We ran HSE06+D3 on C6H16B2Cl4N2 (P-1) ((001) in-plane biaxial strain of +3%) and found that its V/N is 10.4 Å3/atom.
We ran LAK on WCo2Zn (P4/mmm) (-2.4% biaxial strain in the (001) plane) and found that its electronic density of states near the Fermi level (within about 0.2 eV) is 0.555 states/eV per atom and its Fermi-surface average of vF is 4.946 10⁵ m/s.
We ran DFT-PBEsol on Zr6AlSi (P-6m2) and found that its electronic density of states near the Fermi level (within about 0.2 eV) is 0.655 states/eV per atom.
When D022 VPd3 (I4/mmm) is calculated with DFT-PBEsol, the ΔHf is -0.27 eV/atom.
When KLaTa2O6 (Fm-3m) is calculated with DFT-r2SCAN, the V/N is 13.0 Å3/atom.
We ran MACE-MPA-0 (machine-learned potential) on ScAgS2 (P3m1) and found that its shear modulus (VRH average) is 20.96 GPa, its polycrystalline Young's modulus (Hill) is 57.05 GPa, its C11 is 102.7 GPa, its C12 is 42.75 GPa, its C13 is 54.04 GPa and its C33 is 110.9 GPa.
We ran DFT-PBEsol on Ca2MgHgSb4 (I-4m2) (on the lattice of Ca2MgHgAs4) and found that its calculated band-gap energy is 0.00 eV.
When PbGeTeO6 (P312) is calculated with MACE-MPA-0 (machine-learned potential), the bulk elastic modulus is 95 GPa.